Calculated properties

The reaction N-H* + ZrCp(NMe2)3 → N-Zr(C5H5)(NMe2)2* + HNMe2 (first ligand exchange) on α-cristobalite SiO2(101) with 4.9 NH2 per nm² (1.63 nm² cell) was studied in r2SCAN+rVV10 (remark: the surface is metastable, as it has a lower form), where its new Zr-N bond length in the product equals 2.10 Å.